Calculated properties

formula & case & theory & remark & quadrupole coupling C_Q of ¹⁷O [MHz] \\
\hline
amorphous InGaZnO4 & O atom (bonded to 3 In and 1 Zn; 3.34 Å from the defect) at an O vacancy (charge 0; the missing O was bonded to 1 In, 1 Ga and 1 Zn; nearest metals Ga at 1.7 Å, Zn at 1.8 Å, In at 2.4 Å, Zn at 3.2 Å and In at 3.4 Å) & HSE06 on r²SCAN geometries & such values missed their lab check; a learned potential made the glass & 4.98 \\